First-principles data

Task: estimate the DFT-PBEsol result for MgAgCu$_2$ (I$\bar{4}$m2).
Answer: V/N 14 Å^3/atom

Task: estimate the DFT-PBEsol result for MgLu$_2$TiO$_6$ (R$\bar{3}$) (remark: doubtful).
Answer: conduction-band effective mass 2.13 m_0